Computed values

EAM (force field) predicts that Co₂NiCu₂ (space group R3m) has a cell volume per atom of 11.4 A^3/atom. rSCAN gives MoNbN₂ (space group P6̄m2) a DOS near E_F (about ±0.2 eV) of 0.476 states/eV per atom and a mean magnitude of the group velocity on the Fermi surface of 3.842 10⁵ m/s.